Relaxed structures from a DFT study of As on Ga's site at the perfect screw dislocation in GaAs (F-43m)

They can include metastable forms and reference structures, such as a clean host or a free molecule. Learned potentials proposed many of the starting structures, and made any amorphous part.

The defect in the dipole's cell (As289Ga287, charge -1, net moment 1 μB), relaxed in r2SCAN:
576
Lattice="21.2493 -19.6576 2.0034 20.655 19.6576 -2.0062 0 0 16.0337" pbc="T T T"
Ga 30.109 10.234 -0.965
Ga 13.839 6.899 -0.681
As 13.842 9.352 -0.748
As 27.776 9.475 -0.75
As 25.461 6.193 -0.572
Ga 16.158 10.181 -0.595
Ga 23.127 10.26 -0.566
As 16.157 12.633 -0.552
Ga 25.433 13.558 -0.587
As 18.513 6.121 -0.507
Ga 20.823 6.964 -0.492
As 20.815 9.418 -0.527
As 23.119 12.716 -0.5
Ga 18.464 13.475 -0.465
Ga 18.54 3.67 -0.367
As 18.439 15.928 -0.311
Ga 20.735 16.783 -0.283
Ga 33.772 0.288 0.006
Ga 40.712 0.395 0.047
As 20.653 19.231 -0.01
Ga 5.789 0.484 0.12
Ga 29.868 0.629 0.063
Ga 14.122 -2.955 0.38
Ga 28.003 -2.84 0.442
As 5.688 2.924 0.389
Ga 35.986 3.605 0.454
As 33.682 2.732 0.624
Ga 8.002 3.701 0.62
As 11.854 -3.882 0.695
As 8.01 6.167 0.73
As 30.412 -6.944 0.819
Ga 11.813 -6.298 0.777
Ga 31.295 6.946 0.909
As 10.338 9.409 0.974
As 31.293 9.406 0.989
As 9.462 -6.968 1.125
Ga 10.331 6.95 1.057
Ga 32.729 -6.156 1.186
As 32.712 -3.695 1.247
As 28.941 6.261 1.217
Ga 12.668 10.19 1.212
As 12.726 2.786 1.326
Ga 28.932 3.841 1.263
Ga 26.617 10.282 1.299
As 15.019 6.091 1.368
Ga 24.302 6.999 1.446
As 17.328 9.377 1.426
As 24.298 9.455 1.424
As 26.619 12.742 1.371
Ga 14.984 13.456 1.439
Ga 7.042 -2.768 1.534
As 26.646 2.926 1.549
Ga 15.03 3.635 1.514
As 21.991 6.156 1.522
Ga 17.333 6.923 1.472
Ga 19.639 10.217 1.477
As 19.629 12.67 1.532
Ga 21.936 13.514 1.528
As 4.742 -3.64 1.593
Ga 35.026 -2.928 1.603
As 10.71 -0.567 1.66
As 19.709 2.849 1.674
Ga 22.011 3.701 1.656
As 21.902 15.966 1.69
Ga 26.563 0.468 1.806
Ga 12.944 0.371 1.914
As 17.498 -0.455 2.018
As 34.885 -0.497 2.034
As 24.316 -0.398 1.957
Ga 2.275 0.437 2.016
Ga 19.79 0.402 1.961
As 6.958 -0.332 2.102
Ga 37.2 0.353 2.061
As 20.001 -16.811 2.311
Ga 22.303 -15.957 2.318
As 22.2 -3.691 2.277
Ga 17.57 -2.906 2.269
Ga 24.505 -2.837 2.306
As 19.925 -6.989 2.439
Ga 22.236 -6.144 2.438
As 15.269 -3.755 2.402
As 37.159 2.802 2.416
Ga 4.531 3.733 2.411
As 22.282 -13.501 2.45
Ga 17.625 -12.747 2.502
Ga 24.593 -12.662 2.518
As 17.621 -10.287 2.548
As 24.593 -10.204 2.543
Ga 19.934 -9.446 2.493
Ga 15.28 -6.209 2.54
As 29.279 -3.63 2.547
As 15.31 -13.587 2.603
As 26.912 -6.904 2.588
Ga 10.612 -2.913 2.615
Ga 26.906 -9.357 2.67
As 29.975 0.59 2.668
As 9.174 3.015 2.72
Ga 32.528 3.601 2.74
Ga 12.968 -9.483 2.766
As 12.97 -7.032 2.777
Ga 29.244 -6.09 2.759
As 32.463 6.075 2.847
Ga 30.116 10.239 3.047
Ga 9.075 0.61 3.069
As 11.524 6.112 3.13
As 33.92 -7.018 3.204
Ga 8.292 -6.101 3.195
Ga 31.575 -2.779 3.226
As 30.132 2.975 3.211
Ga 11.523 3.646 3.225
Ga 13.844 6.919 3.329
Ga 27.783 7.005 3.278
As 13.838 9.376 3.259
As 27.786 9.461 3.274
As 8.316 -3.629 3.368
As 25.467 6.186 3.444
Ga 16.156 10.192 3.413
Ga 23.122 10.253 3.444
Ga 25.427 13.55 3.414
As 18.504 6.112 3.5
Ga 20.815 6.957 3.516
As 20.809 9.412 3.48
As 16.15 12.645 3.455
As 23.115 12.708 3.505
Ga 18.458 13.484 3.544
As 36.216 -3.753 3.593
As 16.216 2.81 3.579
Ga 18.528 3.657 3.643
Ga 25.485 3.732 3.556
Ga 38.513 -2.909 3.713
Ga 3.544 -2.833 3.656
As 23.182 2.888 3.678
As 18.43 15.937 3.699
Ga 20.727 16.789 3.728
As 27.869 -0.32 3.776
As 38.45 -0.461 3.993
As 3.386 -0.394 4
As 20.956 -0.426 3.987
Ga 16.26 0.371 3.961
Ga 23.234 0.439 3.954
Ga 40.737 0.397 4.029
As 20.642 19.237 4.012
As 13.933 -0.483 4.066
Ga 33.708 0.294 4.143
Ga 5.652 0.441 4.081
As 23.478 -16.771 4.297
Ga 18.813 -16.007 4.348
As 18.736 -3.731 4.287
Ga 21.037 -2.876 4.252
As 31.392 -0.553 4.331
Ga 18.76 -6.186 4.437
As 25.724 -3.612 4.37
Ga 14.078 -2.928 4.387
Ga 28.07 -2.796 4.432
As 5.709 2.91 4.398
As 18.798 -13.547 4.485
As 25.763 -13.47 4.528
Ga 21.11 -12.699 4.463
As 21.108 -10.239 4.499
Ga 23.425 -9.394 4.531
As 16.451 -7.029 4.529
As 23.423 -6.932 4.466
Ga 35.959 3.602 4.485
Ga 16.453 -9.486 4.569
Ga 25.744 -6.083 4.55
Ga 14.14 -12.783 4.656
Ga 28.077 -12.645 4.695
As 14.14 -10.325 4.72
As 28.082 -10.192 4.697
As 11.745 -3.665 4.68
As 33.65 2.747 4.683
Ga 7.996 3.838 4.678
As 30.421 -6.946 4.831
Ga 11.761 -6.151 4.778
As 7.989 6.26 4.752
Ga 30.409 -9.401 4.924
Ga 31.294 6.916 4.926
As 10.342 9.422 4.982
As 31.29 9.383 4.992
As 9.453 -6.952 5.142
Ga 10.335 6.966 5.061
Ga 32.761 -6.207 5.182
As 32.767 -3.782 5.233
As 28.975 6.119 5.218
Ga 12.669 10.199 5.233
Ga 26.606 10.286 5.301
As 12.718 2.736 5.364
Ga 28.96 3.642 5.391
As 15.012 6.074 5.374
As 17.325 9.374 5.43
As 24.294 9.447 5.431
As 26.602 12.739 5.379
Ga 7.059 -2.809 5.508
Ga 15.026 3.611 5.531
As 21.986 6.155 5.528
Ga 17.328 6.917 5.48
Ga 24.297 6.99 5.457
Ga 19.638 10.217 5.484
As 19.632 12.673 5.537
Ga 14.984 13.455 5.456
Ga 21.942 13.519 5.534
As 4.747 -3.655 5.592
Ga 35.051 -2.93 5.61
As 26.633 2.915 5.579
Ga 9.038 0.559 5.675
As 19.709 2.849 5.678
Ga 22.013 3.702 5.662
As 21.912 15.975 5.692
Ga 19.776 0.399 5.936
Ga 26.768 0.482 5.863
As 17.495 -0.464 5.963
As 35.043 -0.496 6.023
As 6.831 -0.388 6.031
As 24.451 -0.382 5.958
Ga 37.303 0.353 6.04
Ga 12.846 0.33 6.128
Ga 2.277 0.438 6.061
As 20.001 -16.811 6.314
Ga 22.302 -15.962 6.32
As 22.215 -3.682 6.288
Ga 17.56 -2.912 6.263
Ga 24.523 -2.826 6.321
Ga 22.242 -6.139 6.448
As 15.261 -3.765 6.382
As 37.178 2.798 6.419
Ga 4.528 3.732 6.392
As 22.286 -13.505 6.456
Ga 17.619 -12.747 6.514
Ga 24.597 -12.66 6.526
As 24.594 -10.204 6.55
Ga 19.934 -9.443 6.504
As 19.929 -6.985 6.451
Ga 15.276 -6.219 6.535
As 15.305 -13.588 6.628
As 17.62 -10.286 6.561
As 26.915 -6.915 6.595
As 29.275 -3.626 6.582
Ga 12.961 -9.492 6.741
Ga 26.913 -9.374 6.671
As 12.959 -7.035 6.724
As 9.169 2.873 6.652
Ga 29.241 -6.086 6.765
Ga 10.608 -3.016 6.827
Ga 32.434 3.601 6.82
As 32.463 6.08 6.874
Ga 30.11 10.225 7.049
As 10.693 -0.59 7.082
As 11.508 6.108 7.132
As 33.918 -7.011 7.238
Ga 8.269 -6.11 7.213
Ga 31.617 -2.922 7.205
As 31.753 -0.525 7.178
Ga 11.478 3.646 7.199
Ga 27.784 6.995 7.239
Ga 13.838 6.9 7.333
As 13.841 9.354 7.263
As 27.781 9.448 7.254
As 8.272 -3.652 7.406
As 30.129 2.822 7.353
As 25.469 6.175 7.446
Ga 16.156 10.182 7.421
Ga 23.125 10.261 7.449
Ga 25.431 13.559 7.427
As 18.511 6.122 7.508
Ga 20.821 6.964 7.525
As 20.812 9.419 7.488
As 16.156 12.634 7.462
As 23.117 12.717 7.515
As 36.22 -3.755 7.612
As 16.24 2.815 7.593
Ga 18.538 3.671 7.648
Ga 25.485 3.72 7.602
Ga 18.462 13.477 7.551
Ga 38.513 -2.907 7.732
Ga 3.558 -2.824 7.658
As 23.177 2.885 7.683
As 18.44 15.93 7.705
Ga 20.736 16.785 7.733
As 27.809 -0.403 7.942
Ga 23.235 0.433 7.921
As 38.44 -0.46 8.029
As 3.484 -0.381 8.015
As 20.935 -0.421 7.974
Ga 16.423 0.379 7.961
As 20.652 19.234 8.002
As 14.183 -0.506 8.051
Ga 33.807 0.273 8.109
Ga 40.719 0.397 8.051
Ga 5.786 0.484 8.135
As 23.472 -16.768 8.308
As 18.725 -3.722 8.29
Ga 21.029 -2.87 8.253
Ga 18.82 -16.001 8.354
Ga 18.753 -6.178 8.444
As 25.696 -3.661 8.383
Ga 14.121 -2.957 8.395
Ga 30.013 0.506 8.43
As 5.687 2.924 8.405
As 18.803 -13.545 8.491
As 25.764 -13.47 8.539
Ga 21.112 -12.701 8.467
As 21.107 -10.246 8.506
Ga 23.42 -9.404 8.539
As 16.441 -7.018 8.538
As 23.411 -6.95 8.475
Ga 28.011 -2.823 8.46
Ga 35.973 3.608 8.483
Ga 16.446 -9.477 8.579
Ga 25.727 -6.112 8.558
Ga 8.001 3.7 8.636
Ga 14.128 -12.759 8.671
Ga 28.071 -12.626 8.738
As 14.125 -10.292 8.729
As 28.079 -10.178 8.722
As 11.852 -3.885 8.71
As 33.681 2.736 8.681
As 8.009 6.166 8.746
As 30.419 -6.942 8.841
Ga 11.812 -6.301 8.792
Ga 30.412 -9.401 8.937
Ga 31.292 6.95 8.931
As 10.339 9.405 8.992
As 31.294 9.41 9.005
As 9.461 -6.975 9.139
Ga 10.33 6.947 9.074
Ga 32.745 -6.18 9.213
As 28.944 6.251 9.231
Ga 12.673 10.173 9.233
As 32.748 -3.732 9.281
As 12.725 2.785 9.342
Ga 28.966 3.826 9.306
Ga 26.619 10.277 9.301
As 15.017 6.091 9.383
As 17.327 9.377 9.442
As 24.299 9.453 9.435
As 26.619 12.739 9.379
Ga 15.029 3.635 9.529
As 21.992 6.154 9.534
Ga 17.332 6.923 9.488
Ga 24.305 6.997 9.458
Ga 19.638 10.218 9.493
As 19.628 12.671 9.549
Ga 14.99 13.442 9.462
Ga 21.936 13.515 9.544
As 4.74 -3.639 9.608
Ga 35.053 -2.942 9.629
Ga 7.04 -2.767 9.55
As 26.672 2.899 9.585
As 10.709 -0.568 9.676
As 19.707 2.849 9.687
Ga 22.01 3.698 9.67
As 21.901 15.967 9.707
Ga 12.943 0.37 9.929
Ga 26.611 0.424 9.882
As 17.498 -0.454 10.029
As 24.337 -0.399 9.978
Ga 2.274 0.438 10.031
Ga 19.791 0.402 9.968
As 35.001 -0.507 10.062
As 6.955 -0.332 10.118
Ga 37.277 0.363 10.078
As 20.003 -16.809 10.323
Ga 22.304 -15.955 10.332
As 22.198 -3.693 10.292
Ga 17.57 -2.905 10.283
Ga 24.501 -2.839 10.324
As 15.269 -3.753 10.417
As 37.178 2.809 10.43
Ga 4.531 3.733 10.427
As 22.282 -13.5 10.465
Ga 17.626 -12.744 10.519
Ga 24.593 -12.661 10.534
Ga 19.934 -9.445 10.509
As 19.924 -6.989 10.455
Ga 22.234 -6.145 10.454
As 15.315 -13.583 10.626
As 17.622 -10.285 10.565
As 24.594 -10.204 10.559
As 26.914 -6.904 10.607
Ga 15.281 -6.207 10.556
As 29.27 -3.623 10.585
Ga 10.611 -2.914 10.63
Ga 26.907 -9.357 10.687
As 9.173 3.013 10.737
Ga 12.968 -9.479 10.783
As 12.97 -7.028 10.793
Ga 29.245 -6.084 10.778
Ga 32.488 3.648 10.783
Ga 30.006 0.638 10.911
As 32.48 6.113 10.87
Ga 9.073 0.609 11.085
As 11.524 6.109 11.147
Ga 30.116 10.248 11.06
As 33.93 -7.041 11.23
Ga 8.291 -6.102 11.207
Ga 11.522 3.643 11.242
Ga 31.592 -2.873 11.257
As 30.134 3.037 11.28
Ga 13.845 6.912 11.349
Ga 27.777 7.026 11.277
As 13.841 9.367 11.282
As 27.783 9.477 11.282
As 8.316 -3.63 11.382
Ga 16.158 10.185 11.433
Ga 25.429 13.547 11.426
As 18.504 6.111 11.515
As 25.467 6.188 11.454
Ga 20.816 6.957 11.529
As 20.81 9.412 11.494
Ga 23.123 10.254 11.456
As 16.154 12.637 11.478
As 23.116 12.709 11.519
As 36.231 -3.768 11.619
As 16.215 2.811 11.594
Ga 25.486 3.731 11.561
Ga 18.461 13.48 11.565
Ga 38.524 -2.913 11.735
Ga 3.543 -2.833 11.673
As 23.18 2.889 11.69
Ga 18.526 3.656 11.657
As 18.433 15.933 11.722
Ga 20.729 16.788 11.749
As 27.894 -0.326 11.878
As 38.479 -0.463 12.024
As 3.382 -0.394 12.018
As 20.946 -0.426 11.996
Ga 16.261 0.372 11.974
Ga 23.219 0.439 11.954
As 20.646 19.236 12.042
As 13.933 -0.482 12.081
Ga 33.851 0.318 12.127
Ga 5.649 0.441 12.098
Ga 40.758 0.397 12.055
As 31.617 -0.605 12.197
As 23.478 -16.77 12.313
As 18.734 -3.728 12.302
Ga 21.033 -2.875 12.265
Ga 18.825 -16 12.364
As 25.703 -3.634 12.386
Ga 14.079 -2.926 12.403
Ga 28.014 -2.759 12.435
As 5.707 2.909 12.415
As 18.804 -13.542 12.502
As 25.762 -13.471 12.544
Ga 21.114 -12.698 12.48
As 21.107 -10.24 12.515
Ga 23.422 -9.398 12.547
As 16.454 -7.022 12.546
As 23.415 -6.94 12.483
Ga 18.762 -6.182 12.453
Ga 35.979 3.616 12.496
Ga 16.459 -9.476 12.586
Ga 25.731 -6.093 12.566
Ga 14.148 -12.76 12.672
Ga 28.076 -12.647 12.712
As 14.149 -10.308 12.738
As 28.08 -10.195 12.714
As 11.745 -3.662 12.696
As 33.676 2.762 12.678
Ga 7.995 3.837 12.695
As 30.419 -6.954 12.849
Ga 11.761 -6.147 12.793
As 7.988 6.258 12.769
Ga 30.407 -9.407 12.941
Ga 31.288 6.944 12.932
As 10.342 9.417 12.999
As 31.291 9.405 13.01
Ga 10.334 6.962 13.079
As 9.454 -6.945 13.157
Ga 32.766 -6.247 13.21
As 28.951 6.203 13.247
As 32.779 -3.829 13.26
Ga 28.938 3.751 13.325
Ga 12.67 10.189 13.257
Ga 26.605 10.292 13.316
As 12.719 2.735 13.382
As 15.014 6.072 13.394
As 17.328 9.371 13.45
As 24.293 9.452 13.445
As 26.602 12.743 13.396
Ga 7.06 -2.809 13.524
Ga 15.027 3.608 13.549
As 21.986 6.157 13.543
Ga 17.33 6.914 13.498
Ga 24.296 6.997 13.464
Ga 19.641 10.214 13.501
Ga 14.984 13.449 13.477
As 4.748 -3.657 13.607
Ga 35.057 -2.95 13.628
As 26.635 2.93 13.583
As 19.636 12.67 13.555
Ga 21.945 13.517 13.551
Ga 9.038 0.558 13.692
As 19.706 2.85 13.693
Ga 22.009 3.704 13.671
As 21.915 15.972 13.711
Ga 26.689 0.481 13.816
Ga 19.771 0.401 13.947
As 17.491 -0.462 13.978
As 35.08 -0.509 14.041
As 6.831 -0.388 14.047
As 24.398 -0.381 13.976
Ga 12.848 0.33 14.146
Ga 2.279 0.437 14.085
Ga 37.334 0.353 14.072
As 20.01 -16.81 14.331
Ga 22.308 -15.96 14.338
As 22.204 -3.684 14.304
Ga 17.561 -2.91 14.279
Ga 24.507 -2.826 14.328
As 15.262 -3.761 14.399
As 37.191 2.799 14.429
Ga 4.528 3.731 14.411
As 22.289 -13.504 14.473
Ga 17.628 -12.74 14.53
Ga 24.598 -12.66 14.543
Ga 19.936 -9.441 14.521
As 19.927 -6.984 14.468
Ga 22.239 -6.14 14.464
As 15.315 -13.577 14.641
As 17.624 -10.281 14.578
As 24.593 -10.205 14.566
As 26.909 -6.92 14.61
Ga 15.279 -6.215 14.551
As 29.239 -3.634 14.577
Ga 26.912 -9.377 14.689
As 12.961 -7.026 14.741
As 9.169 2.873 14.67
Ga 12.964 -9.48 14.757
Ga 29.233 -6.093 14.778
Ga 10.61 -3.014 14.844
Ga 32.462 3.623 14.795
As 32.462 6.096 14.875
As 10.694 -0.589 15.1
As 31.673 -0.525 15.054
As 11.508 6.107 15.15
Ga 8.27 -6.107 15.23
Ga 31.573 -2.952 15.177
Ga 11.479 3.645 15.217
As 33.919 -7.022 15.267
As 30.104 2.945 15.306
Ga 27.768 7.031 15.265
As 8.273 -3.65 15.424
As 36.215 -3.76 15.637
As 16.241 2.814 15.612
Ga 25.471 3.741 15.585
Ga 3.562 -2.827 15.675
As 23.169 2.891 15.697
Ga 38.509 -2.911 15.752
As 27.711 -0.421 15.908
Ga 23.205 0.439 15.934
As 3.489 -0.383 16.036
As 20.916 -0.421 15.995
Ga 16.425 0.379 15.981
As 14.184 -0.505 16.07
As 38.43 -0.465 16.07
As 23.473 -16.768 16.328
As 18.723 -3.722 16.309
Ga 21.025 -2.87 16.271
Ga 18.831 -15.999 16.37
As 25.684 -3.66 16.392
As 18.807 -13.543 16.508
Ga 21.115 -12.7 16.485
As 21.108 -10.245 16.523
As 23.409 -6.95 16.492
Ga 18.753 -6.178 16.462
As 25.764 -13.47 16.557
Ga 16.448 -9.475 16.595
Ga 23.42 -9.404 16.556
As 16.441 -7.017 16.556
Ga 25.724 -6.114 16.573
Ga 14.132 -12.753 16.68
As 14.126 -10.287 16.744
As 28.078 -10.178 16.739
Ga 28.071 -12.627 16.756
Ga 30.412 -9.403 16.952
